{"compound": "low-density a-InGaZnO4 (ρ = 5.53 g/cm³)", "system": "Zn atom (neighbours O at 1.90, 1.99, 2.01 and 2.06 Å; nearest metal Ga at 2.73 Å; 2.07 Å from the defect) at an O vacancy (charge +2; the missing O was bonded to 1 In and 3 Zn; nearest metals Zn at 2.1 Å, In at 2.2 Å, Zn at 2.7 Å, Zn at 2.8 Å and Ga at 3.3 Å)", "method": "HSE06 ΔSCF on r2SCAN geometries", "remark": "not checked against measurements; a learned potential made the glass; without the cell's charged background, about 0.2 eV higher per unit of positive charge", "Zn 2p core-level binding energy shift relative to the Zn average in the defect-free film [eV]": 0.66}